Mn2BiLaO6 (No. 146)
functional: PBE0
calculated E_g^dir: 2.66 eV
theoretical density: 7.58 g/cm3

SnZnP2 (No. 26)
functional: HSE
calculated E_gap: 1.41 eV
experimental value: SnZnP2 (chalcopyrite, I-42d): band gap = 1.45 eV (300 K, direct, undoped)

Sr2AlVO6 (Fm-3m), temperature: 600
functional: r²SCAN
highest principal lattice thermal conductivity (LTC) at 600 K from an r2SCAN phonon BTE calculation: 4.67 W/m·K
mean κ_lat at 600 K with no phonon–isotope scattering (r2SCAN phonon BTE): 4.67 W/m·K
τ_4ph⁻¹/τ_tot⁻¹ for heat-carrying modes (r2SCAN-BTE, T = 600 K): 13 %
MFP below which phonons contribute 50% of κ_lat at 600 K (r²SCAN, BTE): 5.6 nm

Cu2CaSi (No. 194)
functional: r²SCAN
formation energy: -0.34 eV/atom

Pd2CaSr (No. 225)
functional: r²SCAN
solar absorption efficiency of a flat surface: 37 %
LSPR quality factor −ε′/ε″ (λ = 633 nm): 1.03
reflectivity R(λ = 633 nm): 70 %
light transmittance τ_v of a layer of thickness 10 nm under daylight illumination: 44 %

CoFeY (No. 74)
functional: r²SCAN
calculated E_gap: 0.00 eV

AgMoO6As (No. 19)
functional: r²SCANh
formation energy: -1.43 eV/atom

GaPdRhHf (No. 216)
functional: r²SCAN
average volume per atom: 15.8 Å^3/atom